{"formula": "S on P's site in free-standing monolayer phosphorene", "xc": "r2SCAN+rVV10", "remark": "such values missed their lab check", "(+/0) defect level above the top of the valence band [eV]": 0.00, "(+/0) defect level below the bottom of the conduction band [eV]": 1.03, "vacuum-referenced (+1/0) charge transition level [eV]": -5.19, "(0/−) defect level above the top of the valence band [eV]": 1.13, "(0/−) defect level below the bottom of the conduction band [eV]": -0.09, "vacuum-referenced (0/-1) charge transition level [eV]": -4.07}